Calculated properties

At the LAK level, the Ta-Sn compound TaSn<sub>2</sub> (space group Fddd) (crystal structure from r²SCAN, cell edges a, b, c in order of increasing length) shows an average carrier speed at the Fermi level of 5.18 ×10⁵ m/s.

At the r²SCAN level, the Σ11 (113)[1-10] symmetric tilt grain boundary in rock-salt HfN shows a shortest hafnium-hafnium distance of 3.11 Å, a minimum Hf-N distance of 2.04 Å and a shortest nitrogen-nitrogen distance of 2.84 Å.